Computed values

Hf3Ni2Au3 (space group P-62m) was studied in DFT (r2SCAN), where its states at Fermi level with spin-orbit coupling equals 0.58 per eV per atom. Within DFT (r2SCAN), BaRhIrSi2 (space group I-4m2) is found to have a states at Fermi level with spin-orbit coupling of 0.22 per eV per atom. Within DFT (r2SCAN), Ce2HfVN5 (space group Cmc21) is found to have a states at Fermi level with spin-orbit coupling of 0.52 per eV per atom. NiPd3Te2 (space group Ibam) was studied in DFT (r2SCAN), where its states at Fermi level with spin-orbit coupling equals 0.68 per eV per atom. ThIrBi (space group F-43m) was studied in r²SCAN+rVV10, where its states at Fermi level with spin-orbit coupling equals 0.00 per eV per atom. Hf2PtP2 (space group P63/mmc) was studied in DFT (r2SCAN), where its states at Fermi level with spin-orbit coupling equals 0.20 per eV per atom and its cohesive energy with spin-orbit coupling equals 5.97 eV/atom. Within DFT (r2SCAN), Ca2NpHfN4 (space group P2/m) is found to have a states at Fermi level with spin-orbit coupling of 0.10 per eV per atom. Within DFT (r2SCAN), Sc2RhPt (space group P4/mmm) is found to have a states at Fermi level with spin-orbit coupling of 0.47 per eV per atom and a cohesive energy with spin-orbit coupling of 5.77 eV/atom. Within DFT (r2SCAN), Hf2Ti4Al3C3 (space group C2/c) is found to have a states at Fermi level with spin-orbit coupling of 0.35 per eV per atom and a cohesive energy with spin-orbit coupling of 6.16 eV/atom. BaCu9Sn4 (space group I4/mcm) was studied in DFT (r2SCAN), where its states at Fermi level with spin-orbit coupling equals 0.18 per eV per atom. Within DFT (r2SCAN), La6Mg23Sb (space group Fm-3m) is found to have a states at Fermi level with spin-orbit coupling of 0.62 per eV per atom. Within DFT (r2SCAN), LuThPt2 (space group Amm2) is found to have a states at Fermi level with spin-orbit coupling of 0.70 per eV per atom. Mg2RuPt9 (space group P4/mmm) was studied in DFT (r2SCAN), where its states at Fermi level with spin-orbit coupling equals 0.77 per eV per atom and its cohesive energy with spin-orbit coupling equals 5.05 eV/atom. Fe2Ir3 (space group R-3m) was studied in DFT (r2SCAN), where its states at Fermi level with spin-orbit coupling equals 0.84 per eV per atom and its cohesive energy with spin-orbit coupling equals 5.76 eV/atom. Within DFT (r2SCAN), VMoIrSi (space group F-43m) is found to have a states at Fermi level with spin-orbit coupling of 0.24 per eV per atom. La4GeBi (space group P2_1/m) was studied in DFT (r2SCAN), where its states at Fermi level with spin-orbit coupling equals 0.73 per eV per atom.